* Ge in Fd-3m, interstitial Ag at the 90° Shockley partial, Burgers vector 1/6⟨112⟩, line along ⟨110⟩, glide plane (111), core structure: glide set, with the double-period reconstruction, one defect per 16.1 Å of line: r2SCAN (remark: this method missed its lab check in Si) defect–dislocation binding energy at E<sub>F</sub> = E<sub>V</sub> + 0.02 eV, positive for attraction 0.96 eV, defect–dislocation binding energy at E<sub>F</sub> = E<sub>V</sub> + 0.24 eV, positive for attraction 0.96 eV
* aminated monoclinic HfO2(001), with 3.8 bridging NH2 and 3.8 bridging OH per nm², C atom (bonded to H and 2 O) of intact adsorbed HCOOH, coverage 0.95 per nm²: r2SCAN on r2SCAN+rVV10 geometries (remark: the surface is metastable, as it has a lower form; at best metastable, as a reacted form is lower; less sure, as electrons probably drifted into a level that the hole pulls down) Bader charge on C in the core-hole state, including the charge of the hole 0.54 e, number of electrons gained by the adsorbate on core-hole formation from Bader analysis, which overestimates the charge transfer 0.48
* alpha-quartz SiO2 in P3221, F on O's site next to interstitial H, net spin 1 μB at charge -1 and 0 μB at charge -2: r2SCAN (remark: it has rearranged away from the named sites; one charge is never the lowest (negative U); the pair isn't bound at some charges) mass-weighted atomic displacement between the relaxed -1 and -2 charge states 3.85 amu^½ Å, largest shift in atomic position between the relaxed -1 and -2 charge states 0.66 Å
* GaN(10-10)-supported Zn_2 cluster (bare support), unreacted with the surface: PBEsol (remark: the same calculation in r2SCAN+rVV10 missed its lab check) heaped or upright form energy, taken relative to the flat-lying form 0.54 eV
* extra La atom in low-density amorphous SiO<sub>2</sub>, in the 0 charge state, mean over the most stable site of each cell: HSE06 on r2SCAN geometries (remark: not checked against measurements; the glass is a bond-switching model) solution energy relative to a free La atom -3.27 eV
* a-GaZnO (Ga:Zn = 1:5), Zn atom (bonded to 4 O; 3.28 Å from the defect) at an O vacancy with one H 2.6 Å away (charge -1; as H on metal; the missing O was bonded to 1 Ga and 2 Zn; the metals nearest to the vacant site are Zn at 1.4 Å, Zn at 1.5 Å, Zn at 1.8 Å, Ga at 2.5 Å and Zn at 2.9 Å): HSE06 on r2SCAN geometries (remark: such values missed their lab check; a learned potential made the glass; it may ionize in a larger cell; metals trap two of the electrons, and in HSE06 such forms are almost never as stable as charge +1) ⁶⁷Zn NMR quadrupolar coupling parameter C_Q 12.4 MHz
* a-InGaO (In:Ga = 1:1), Ga atom (bonded to 5 O; 3.83 Å from the defect) at interstitial H (charge +1; as a hydroxyl; nearest metals Ga at 2.4 Å, Ga at 2.5 Å, Ga at 2.5 Å, Ga at 2.6 Å and In at 3.2 Å): r2SCAN (remark: not checked against measurements; a learned potential made the glass; without the cell's charged background, about 0.2 eV higher per unit of positive charge; with the core hole its sign may differ) initial-state Ga 1s core-level binding energy shift relative to the Ga average in the defect-free film -0.12 eV, defect-induced initial-state shift in the Ga 1s binding energy of the same atom -0.01 eV
* magnesium monoxide, point defect Ge<sub>Mg</sub>, charge +1, spin 1/2, about Oh symmetry, nucleus: Mg with 6 O at 2.07 to 2.15 Å, 4.24 Å from the atom with the most spin, mean of 6 alike: HSE06 (remark: this charge is never the stable one; the isotropic part lacks core polarization) smallest-magnitude principal value of the ²⁵Mg hyperfine tensor -3.98 MHz, intermediate-magnitude principal value of the ²⁵Mg hyperfine tensor -3.98 MHz, largest-magnitude ²⁵Mg A-tensor eigenvalue -5.01 MHz
* (0001)-oriented hexagonal La<sub>2</sub>O<sub>3</sub> with a hydroxylated surface carrying 10.0 OH sites per nm², C atom (in C5H7O2; bonded to H and 2 C) of reacted acetylacetone (enol) (split into C5H7O2 (on La) and H (on O)), adsorbate coverage of 0.83 per nm²: r2SCAN+rVV10 (remark: one of several forms of this termination; the surface is metastable, as it has a lower form; other products may be lower) r(C-H) 1.08 Å, minimum C–C bond length 1.40 Å, longest C–C bond 1.42 Å, vertical distance above the highest heavy atom of the adsorbate-free surface 2.3 Å
* Si(110), with one H on each top Si atom, then modified (added H: 4.8 per nm²), recoil ejection of H from the surface, kick along the outward normal to the H atom, which has 1 H-Si bond to the surface and is outermost, 1.25 nm² cell at 0 K, one trajectory after a recoil of 4.049 eV: r2SCAN molecular dynamics ΔE<sub>pot</sub>(t = 2.03 fs) 1.12 eV, ΔE<sub>pot</sub>(t = 4.65 fs) 2.59 eV, ΔE<sub>pot</sub>(t = 8.5 fs) 3.33 eV, ΔE<sub>pot</sub>(t = 13.92 fs) 3.62 eV
* bare Ir(111), band of the antisymmetric C-H stretch of CH3 bonded to C (4 modes per cell) at the reacting site before the step ZnEt* → Zn* + Et* (earlier: ZnEt2 dissociates at its bond to Et), 1.0 nm² cell: r2SCAN+rVV10 average length of the stretching bonds 1.097 Å
* layered hexagonal (held flat) GaN with Ca on 25% of the cation sites and Sn on 25% of the cation sites, stress-free, one quasi-random Ga24Ca12Sn12N48 cell: r2SCAN+rVV10 (remark: not checked against measurements) unit-cell parameter a 3.588 Å, cell length c 4.707 Å
* Si(OH)<sub>2</sub>-O Si-O bond of the ring Si(OH)<sub>2</sub>O(SiH<sub>2</sub>O) (a strained SiO<sub>2</sub> cluster model) cleaved by HF with H<sub>3</sub>PO<sub>4</sub> in water, 1 M pre-complexed etchant, +3 explicit H2O, associative route: r2SCAN-D4/SMD//B3LYP-D4 (remark: this method missed its lab check; in ωB97M-V/SMD it lies below a neighboring minimum, so is no barrier from that side) free energy of the second transition state (Si–O bond breaking and hydrogen transfer) with respect to the isolated reactants at 25 °C -34.3 kJ mol⁻¹
* SiO<sub>2</sub> on the polar planes of SiC (4H polytype), C atom (bonded to 3 Si at 1.84 to 1.90 Å and 1 Sb at 2.14 Å; bonded to the added Sb; 1.4 Å into the 4H-SiC from the interface at the Si face (0001) of 4H-SiC) at a Si dangling bond (backed by three C) with Sb in place of the Si (charge 0; 0.3 Å into the 4H-SiC from the interface at the Si face (0001) of 4H-SiC) in a stack: HSE06 ΔSCF (remark: atoms' shifts narrowly missed their lab check; one small model of the interface) C 1s core-level shift relative to the mean binding energy inside defect-free 4H-SiC -0.05 eV
* amorphous In-Ga-Zn oxide (In:Ga:Zn = 1:2:1), O atom (of a hydroxyl; neighbours Ga at 1.90 Å (which has 4 O), Ga at 1.95 Å (5 O); H at 0.967 Å; 0.97 Å from the defect) at interstitial H (charge +1; as a hydroxyl; nearest metals Ga at 2.4 Å, Ga at 2.5 Å, Zn at 2.9 Å, In at 3.1 Å and Ga at 3.2 Å): HSE06 on r2SCAN geometries (remark: such values missed their lab check; a learned potential made the glass; the sign means little, as η is near 1) ¹⁷O NMR quadrupolar coupling parameter C_Q 7.45 MHz, quadrupolar asymmetry parameter η<sub>Q</sub> 0.90
* the reaction MoH2Cp2* → MoH2(Cp)* + (Cp)* on Mo(110) precovered with 6.8 O per nm², 1.75 nm² cell: rev-vdW-DF2 (remark: this method missed its lab check on clean surfaces' barriers; the clean surface was searched harder than the layer) ΔE<sub>a</sub>,app (covered − clean), with gas-phase reference states 0.66 eV
* cubic boron nitride, C<sub>B</sub>-Be<sub>B</sub> complex, energetically preferred configuration in each charge state: r2SCAN (remark: not checked against measurements) P<sub>min</sub> (q = 0), lowest principal value of the elastic dipole tensor P<sub>ij</sub> (P > 0 for expansion) 1.9 eV, P<sub>2</sub> (q = 0), elastic dipole tensor eigenvalue with P<sub>1</sub> ≤ P<sub>2</sub> ≤ P<sub>3</sub> (positive for expansion) 2.7 eV, highest principal component of the elastic dipole tensor, P<sub>max</sub> (charge state 0, positive for expansion of the host) 3.7 eV
* zinc monoxide in P6<sub>3</sub>mc, no. 186, aluminum on the zinc sublattice at a threading mixed dislocation with b = 1/3⟨11-23⟩, 1/3⟨11-23⟩ dislocation on (1-100), line parallel to [0001], energetically preferred core among those found, defect–defect distance along the line 10.4 Å: r2SCAN (remark: this method missed its lab check in Si; the core shifts or is rebuilt, so it depends on the defects' spacing; may not be converged with the cell's size) defect–dislocation binding energy at E<sub>F</sub> = E<sub>V</sub> + 0.11 eV, positive for attraction 0.42 eV, defect–dislocation binding energy at E<sub>F</sub> = E<sub>V</sub> + 1.19 eV, positive for attraction 0.42 eV
* InAs in F-43m, under a constant hydrostatic pressure of 4 GPa, in tension along [111], other stresses relaxed, stress and strain counted from the hydrostatic state: r2SCAN dilatation at 15% applied strain in tension 8.2 %, dilatation at 17.5% applied strain in tension 9.8 %, dilatation at 20% applied strain in tension 12.0 %, dilatation at 21.4% applied strain in tension 13.2 %, dilatation at 22.5% applied strain in tension 14.3 %, dilatation at 23.8% applied strain in tension 15.4 %
* an N dangling bond (backed by two Si) near the interface of Si3N4 on GaN(1-100), 3.1 Å into the amorphous Si3N4 from interface 1, total charge 0, reaction: N• + H2 → N-H + H: HSE06 (remark: one path at one site in one model; not checked against measurements) formation energy of the initial state from the neutral dangling bond and gas-phase H<sub>2</sub> 0.86 eV, saddle-point energy relative to the neutral dangling bond and H<sub>2</sub> at infinite separation 1.15 eV, energy of the final state with respect to the neutral dangling bond plus free H<sub>2</sub> 0.22 eV, asymptotic reaction energy (separated reactants to separated products) 0.09 eV
* third intermediate in the aqueous cleavage of the Si-O bond of Si(NH2)2(OH)-OSiH3 (a cluster model of silicon oxynitride) by F⁻ with NH4⁺, 3 further explicit waters, etchant at 1 mol/L, its parts already together, associative path; at this point: adduct: B3LYP-D4/C-PCM Si–O distance to the leaving group 1.731 Å, new-bond length d(Si–F) 1.761 Å, angle between the newly formed bond and the leaving-group bond 178 °
* amorphous In-Ga-Zn-O (In:Ga:Zn = 5:1:6), In atom (neighbours O at 2.01, 2.05, 2.25 and 2.54 Å; nearest metal In at 3.24 Å; 2.13 Å from the defect) with the most spin in its sphere at an O vacancy (charge +1; the missing O was bonded to 2 In and 2 Zn; nearest metals Zn at 2.1 Å, In at 2.1 Å, Zn at 2.2 Å, In at 2.3 Å and Ga at 3.7 Å): LAK on r2SCAN geometries (remark: not checked against measurements; a learned potential made the glass; the structure isn't a minimum in HSE06; it may ionize in a larger cell; the isotropic part lacks core polarization; this form is never the stable one in HSE06) Fermi contact term for ¹¹⁵In 2572 MHz, weakest principal hyperfine coupling to the indium-115 nucleus 2503 MHz, principal value of A(¹¹⁵In) with the second-largest magnitude 2506 MHz, ¹¹⁵In hyperfine coupling tensor principal component (largest in magnitude) 2706 MHz
* hafnium zirconate in Pc, no. 7, Ta<sub>Hf</sub>-N<sub>O</sub> complex, orthorhombic (polar), (001) planes occupied alternately by Hf and Zr, defect charge -2, O site with CN = 4, C1 local symmetry: r2SCAN N–Ta bond length at the defect 1.983 Å, total spin moment m<sub>spin</sub> 0 Bohr magnetons
* cubic BN (F-43m) with O on 6.25% of the N sites (5.3×10²¹ cm⁻³), periodic array of neutral dopants, at the undoped r2SCAN lattice, no spin-orbit coupling: r2SCAN (remark: not checked against measurements) rms electron–impurity matrix element times supercell volume at momentum transfer 1.74 Å⁻¹, 0.00 eV from the band edge 79 eV Å³
* vanadium trialuminide in I4/mmm, no. 139, D0₂₂-type, [110] shear on (001), only the resolved shear stress nonzero: r2SCAN (remark: run without spin, though a magnetic state lies lower at the highest stress) V-Al bond length (most elongated bond of this type) under a shear strain of 0% 2.782 Å, V-Al bond length (most elongated bond of this type) under a shear strain of 1.4% 2.798 Å, V-Al bond length (most elongated bond of this type) under a shear strain of 3.5% 2.823 Å, V-Al bond length (most elongated bond of this type) under a shear strain of 7% 2.868 Å, V-Al bond length (most elongated bond of this type) under a shear strain of 10.5% 2.918 Å, V-Al bond length (most elongated bond of this type) under a shear strain of 14% 2.970 Å
* amorphous In-Ga-Zn-O (In:Ga:Zn = 3:2:1), Ga atom (bonded to 4 O; 2.79 Å from the defect) at interstitial H (charge -1; as a hydroxyl; nearest metals Ga at 2.4 Å, In at 2.7 Å, Ga at 2.8 Å, Ga at 3.0 Å and Ga at 3.0 Å): r2SCAN (remark: not checked against measurements; a learned potential made the glass; metals trap two of the electrons, and in HSE06 such forms are almost never as stable as charge +1; without the cell's charged background, about 0.2 eV higher per unit of positive charge; with the core hole its sign may differ) initial-state Ga 1s core-level binding energy shift relative to the Ga average in the defect-free film 0.27 eV, defect-induced initial-state shift in the Ga 1s binding energy of the same atom 0.14 eV
* amorphous In-Ga-Zn-O (In:Ga:Zn = 1:1:2), Zn atom (bonded to 4 O; 2.91 Å from the defect) at interstitial H (charge -1; as a hydroxyl; nearest metals Ga at 2.3 Å, Ga at 2.4 Å, In at 2.8 Å, In at 2.8 Å and Zn at 2.9 Å): HSE06 on r2SCAN geometries (remark: such values missed their lab check; a learned potential made the glass; it may ionize in a larger cell; metals trap two of the electrons, and in HSE06 such forms are almost never as stable as charge +1; includes a lasting rearrangement of the glass) ⁶⁷Zn NMR quadrupolar coupling parameter C_Q -23.4 MHz
* single Rh_Si substitution 4.5 Å below the Si-terminated (10-11) surface of hexagonal MoSi<sub>2</sub>: rev-vdW-DF2 signed vertical distance of Rh above the clean slab's top atoms -4.53 Å, shift of Rh from its lattice site 0.04 Å, nearest Rh–Si separation 2.47 Å, nearest Rh–Mo separation 2.67 Å, Bader charge on Rh -0.82 e, largest atomic displacement in the host lattice 0.16 Å
* initially bare Al(111), then modified (added F: 4.8 per nm²), recoil ejection of AlF from the surface, kick along the outward normal to the group AlF as a whole, which has 3 Al-F bonds to the surface and whose Al lies 1.63 Å below the highest atom, 0.83 nm² cell at 0 K, one trajectory after a recoil of 9.877 eV: r2SCAN molecular dynamics magnetic moment enclosed by the atom-centred spheres of the AlF at a simulation time of 8.36 fs 0.00 Bohr magnetons, magnetic moment enclosed by the atom-centred spheres of the AlF at a simulation time of 19.22 fs 0.00 Bohr magnetons, magnetic moment enclosed by the atom-centred spheres of the AlF at a simulation time of 31.78 fs 0.33 Bohr magnetons, magnetic moment enclosed by the atom-centred spheres of the AlF at a simulation time of 54.12 fs 0.00 Bohr magnetons, magnetic moment enclosed by the atom-centred spheres of the AlF at a simulation time of 79.72 fs 0.00 Bohr magnetons
* cubic diindium trioxide, N<sub>O</sub>-Mo<sub>In</sub> complex, charge +2, C1 symmetry, local vibrational mode: the 4th highest of 4 found about its light atoms, mostly of atoms other than the defect's N, in a phonon gap: r2SCAN (remark: its lab check passed, but had no case like this) vibrational frequency in the harmonic approximation 278 cm^-1, harmonic wavenumber after ¹⁴N → ¹⁵N isotopic substitution at the defect N atom 278 cm^-1
* HfC in Fm-3m, F trapped at a vacancy of Hf, F next to 5 Hf and 1 C, host C displaced off the lattice sites: r2SCAN (remark: not checked against measurements; the lone vacancy reconstructs, with host C displaced off the lattice sites) E<sub>b</sub> of interstitial F to the vacancy (no ZPE, E<sub>b</sub> > 0 for attraction) 5.65 eV, interstitial F–vacancy binding energy including zero-point energy (positive = attractive) 5.66 eV
* columbium in Im-3m, no. 229, substitutional Pt (Nb site) at the 1/2⟨111⟩ dislocation of screw character, b = 1/2⟨111⟩, ξ ∥ ⟨111⟩, defect repeated periodically every 8.5 Å along the line: RPBE on PBEsol geometries (remark: the same calculation in r2SCAN missed its lab check in other metals; only the best place tried, as it's hardly bound or is repelled) binding energy to the dislocation (positive = attractive) -0.08 eV